With harmonic transition-state theory on RPBE//rev-vdW-DF2, we obtain for Mo(HCl)(NH)Cl₂* → Mo(NH)Cl₂* + HCl* on the Mo/N-terminated β-Mo₂N(001) surface a log10 k_fwd (s⁻¹) at 200 °C of 13.0, a log10 k_fwd (s⁻¹) at 300 °C of 13.1, a log10 k_fwd (s⁻¹) at 400 °C of 13.1 and a log10(k_rev/s⁻¹) at 300 °C, per site at unit coverages of 10.5. With binary-encounter-Bethe (BEB) theory on Hartree-Fock orbitals with an ωB97M-V threshold, we obtain for gaseous ZrF4 (name: zirconium tetrafluoride) (remark: not checked against measurements; Hartree-Fock's electronic state may differ from DFT's) a total electron-impact ionization cross section at the peak of 7.57 Å² and an energy of the electron-impact ionisation cross-section maximum of 118 eV. With r²SCAN+rVV10, we obtain for HfO₂:Sc (12.5 cat%) in the monoclinic P21/c phase with compensating V_O on 3.12% of sites (epitaxially strained to the (001) plane of the polar phase at -2% biaxial strain, in its own lowest-energy orientation, single Hf₂₈Sc₄O₆₂ SQS) a mean Bader net atomic charge on scandium of 2.10 e, a mean Bader net atomic charge on hafnium of 2.71 e and a mean Bader net atomic charge on oxygen of -1.36 e. With ωB97X-D3(BJ), we obtain for the gas-phase reaction Ti(N(CH3)2)4 + cyclo[CH2SiH2CH2SiH2] → Ti(CH2SiH2CH2SiH2N(CH3)2)(N(CH3)2)3 (second reactant: a molecular model of a carbosilane ring of two Si; surface modeled: a low-k organosilicate) an internuclear distance R(Ti-N) of the ruptured bond in the reaction product of 5.05 Å, a Mayer bond order (MBO) of the cleaved Ti–N bond in the product of 0.00, a r_Ti–C (new bond, product geometry) of 2.11 Å, a Ti-C Mayer BO (bond formed, product) of 0.97, a r_Si–N (new bond, product geometry) of 1.73 Å and a Si-N Mayer BO (bond formed, product) of 1.05.